First-principles data

Calculations on Cd1 Hg5 S4 Se2 (space group P1, no. 1) with BEEF-vdW yield an alloy formation enthalpy from the C2 parent compounds Hg$_{3}$S$_{2}$Se and Cd$_{3}$S$_{2}$Se of 3.957 meV/atom.